First-principles data

Rh4InAs3 (Imm2) by r²SCAN, quasi-harmonic to first order => r2SCAN Grüneisen parameter γ at room temperature 1.98, r2SCAN thermal pressure coefficient at room temperature 4.75 MPa/K